crystal  case  functional  remark  log10 of the rate constant of the reaction from the adsorbed state in s⁻¹ (250 °C)
amorphous Al2O3 with 7.2 OH per 100 Å² of surface  reaction Mo(CO)6 → Mo(CO)5* + CO at a full inhibitor layer of methanesulfonic acid (bound by MeSO3H + OH* → CH3SO3* + H2O; 3.6 per nm²), supercell area 1.11 nm², p_gas = 10 Pa  transition-state theory on rev-vdW-DF2//r2SCAN+rVV10  not checked against measurements; an unconfirmed saddle; one patch of a glass that a learned potential made; the slab has a lower form; with estimated vibrations  -13.4
amorphous Si3N4 with 4.3 NH2 and 4.3 NH per 100 Å² of surface  reaction [C5H7O2]* + Ru(EtCp)(NC4H4) → EtCp* + [C5H7O2]Ru(NC4H4) (Ru(EtCp)(NC4H4) = (ethylcyclopentadienyl)(pyrrolyl)ruthenium) at a full inhibitor layer of acetylacetone (enol) (bound by Hacac + NH2* → C5H7O2* + NH3; 3.4 per nm²), less one molecule per cell,, supercell area 1.16 nm², p_gas = 10 Pa  transition-state theory on rev-vdW-DF2//r2SCAN+rVV10  not checked against measurements; from a constrained structure, not a true saddle; its edge-sharing tetrahedra may be unusually reactive; one patch of a glass that a learned potential made; the slab has a lower form; with estimated vibrations  -46.9
methylated a-SiO2 slab modeling SiOCH, bearing 2.8 Si-CH3 groups and 1.4 OH groups per nm²  reaction [C2H3O2]* + Ru(EtCp)(NC4H4) → EtCp* + [C2H3O2]Ru(NC4H4) (Ru(EtCp)(NC4H4) = (ethylcyclopentadienyl)(pyrrolyl)ruthenium) at a full inhibitor layer of acetic acid (bound by AcOH + OH* → C2H3O2* + H2O; 0.7 per nm²), supercell area 1.45 nm², p_gas = 10 Pa  transition-state theory on rev-vdW-DF2//r2SCAN+rVV10  not checked against measurements; a higher saddle may lie on the way; from a constrained structure, not a true saddle; one patch of a glass that a learned potential made; the constraint may raise the top; the slab may have a lower form; with estimated vibrations  -23.9
bare (110) face of tungsten  reaction Hf(NMe2)4 → Hf(NMe2)3* + NMe2* (Hf(NMe2)4 = tetrakis(dimethylamido)hafnium) at a full inhibitor layer of 1-hexyne (bound by BuCCH → C6H9* + ½ H2; 5.4 per nm²), less one molecule per cell,, supercell area 1.48 nm², p_gas = 10 Pa  transition-state theory on optB88-vdW//r2SCAN+rVV10  not checked against measurements; from a constrained structure, not a true saddle; with estimated vibrations  -36.4
bare (0001) face of ruthenium  reaction [C2H3O2]* + RuCpEt(CO)2 → [C2H3O2]Ru(C5H5)Et(CO)* + CO (RuCpEt(CO)2 = dicarbonyl(cyclopentadienyl)(ethyl)ruthenium) at a full inhibitor layer of acetic acid (bound by AcOH → C2H3O2* + ½ H2; 7.6 per nm²), less one molecule per cell,, supercell area 1.57 nm², p_gas = 10 Pa  transition-state theory on rev-vdW-DF2//r2SCAN+rVV10  not checked against measurements; from a constrained structure, not a true saddle; with estimated vibrations  -16.5
clean C54-TiSi2(001)  reaction Hf(NMe2)4 → Hf(NMe2)3* + NMe2* (Hf(NMe2)4 = tetrakis(dimethylamido)hafnium) at a full inhibitor layer of trimethoxy(propyl)silane (bound by Si(nPr)(OMe)3 → SiC5H13O2* + CH3O*; 1.3 per nm²), supercell area 1.57 nm², p_gas = 10 Pa  transition-state theory on rev-vdW-DF2//r2SCAN+rVV10  not checked against measurements; from a constrained structure, not a true saddle; the slab has a lower form; with estimated vibrations  -10.8
amorphous TiO2 with 4.1 OH per 100 Å² of surface  reaction Mo(MeCp)(CO)2(NO) → Mo(CO)2(NO)* + MeCp* (Mo(MeCp)(CO)2(NO) = dicarbonyl(methylcyclopentadienyl)(nitrosyl)molybdenum), supercell area 1.46 nm², p_gas = 10 Pa  transition-state theory on HSE06-D3(BJ)//r2SCAN+rVV10  r2SCAN+rVV10 missed its lab check on sticking probabilities; a lower path may exist; one patch of a glass that a learned potential made; the saddle may be that of another motion; with estimated vibrations  -5.8
amorphous InGaZnO4 with 6.9 OH per 100 Å² of surface  reaction Ru(tmm)(CO)3 → Ru(tmm)(CO)2* + CO (Ru(tmm)(CO)3 = tricarbonyl(trimethylenemethane)ruthenium) at a full inhibitor layer of (dimethylamino)trimethylsilane (bound by SiMe3(NMe2) + H* → SiC3H9* + C2H7N; 3.4 per nm²), supercell area 1.16 nm², p_gas = 10 Pa  transition-state theory on HSE06-D3(BJ)//r2SCAN+rVV10  not checked against measurements; a structure isn't fully relaxed; from a constrained structure, not a true saddle; one patch of a glass that a learned potential made; the slab has a lower form; with estimated vibrations  -23.3
bare (111) face of copper  reaction [C6H5N]H* + SiH3(NiPr2) → [C6H5N]SiH3* + HNiPr2 (SiH3(NiPr2) = (diisopropylamino)silane) at a full inhibitor layer of aniline (bound by aniline → C6H6N* + ½ H2; 5.4 per nm²), supercell area 1.48 nm², p_gas = 10 Pa  transition-state theory on optB88-vdW//r2SCAN+rVV10  not checked against measurements; from a constrained structure, not a true saddle; with estimated vibrations  -52.3
pristine (100) surface of TiN  reaction [C5H7O2]* + MoCp2H2 → H* + [C5H7O2]MoH(C5H5)2* (MoCp2H2 = bis(cyclopentadienyl)dihydridomolybdenum) at a full inhibitor layer of acetylacetone (enol) (bound by Hacac → C5H7O2* + ½ H2; 3.4 per nm²), supercell area 1.78 nm², p_gas = 10 Pa  transition-state theory on rev-vdW-DF2//r2SCAN+rVV10  not checked against measurements; a structure isn't fully relaxed; from a constrained structure, not a true saddle; with estimated vibrations  -46.8
bare (0001) face of cobalt  reaction SiMe2(NMe2)2 → SiMe2(NMe2)* + NMe2* (SiMe2(NMe2)2 = bis(dimethylamino)dimethylsilane), supercell area 0.84 nm², p_gas = 10 Pa  transition-state theory on rev-vdW-DF2//r2SCAN+rVV10  this method missed its lab check on sticking probabilities; crowded by its periodic images; with estimated vibrations  4.0
amorphous Si2N2O with 1.7 NH2, 3.4 OH and 3.4 NH per nm²  reaction N-H* + Si2H6 → N-SiH3* + SiH4, 1.18 nm² cell, gas at 10 Pa  transition-state theory on HSE06-D3(BJ)//r2SCAN+rVV10  r2SCAN+rVV10 missed its lab check on sticking probabilities; its edge-sharing tetrahedra may be unusually reactive; one patch of a glass that a learned potential made; the slab has a lower form; with estimated vibrations  -3.9
wurtzite CoO(0001) with 5.7 bridging OH per nm² (a model of cobalt's native oxide)  reaction HfCl4 → HfCl3* + Cl* at a full inhibitor layer of butanethiol (bound by BuSH + OH* → C4H9S* + H2O; 5.7 per nm²), 1.40 nm² cell, gas at 10 Pa  transition-state theory on optB88-vdW//r2SCAN+rVV10  not checked against measurements; a structure isn't fully relaxed; from a constrained structure, not a true saddle; this method nearly closes the oxide's gap; with estimated vibrations  -20.7
amorphous HfO2 with 6.7 OH per nm²  reaction O-H* + Ru(EtCp)2 → O-Ru(EtCp)* + EtCpH (Ru(EtCp)2 = bis(ethylcyclopentadienyl)ruthenium) at a full inhibitor layer of ethanol (bound by EtOH + OH* → C2H5O* + H2O; 5.9 per nm²), 1.19 nm² cell, gas at 10 Pa  transition-state theory on optB88-vdW//r2SCAN+rVV10  not checked against measurements; from a constrained structure, not a true saddle; one patch of a glass that a learned potential made; with estimated vibrations  -51.6
hydroxylated m-ZrO2(-111), bridging OH coverage 4.5 nm⁻²  reaction EtOH → OEt* + H* (by O-H scission; EtOH = ethanol), supercell area 1.33 nm², p_gas = 10 Pa  transition-state theory on optB88-vdW//r2SCAN+rVV10  r2SCAN+rVV10 missed its lab check on sticking probabilities; a lower path may exist; includes a rearrangement of the surface; with estimated vibrations  8.6
4H-SiC(0001) with 1 ML of H (one atop each surface Si)  reaction Si-H* + MoO2Cl2 → Si-Cl* + MoHO2Cl, supercell area 0.98 nm², p_gas = 10 Pa  transition-state theory on HSE06-D3(BJ)//r2SCAN+rVV10  r2SCAN+rVV10 missed its lab check on sticking probabilities; on the hexagonally stacked one of this polytype's two terraces; with estimated vibrations  -2.5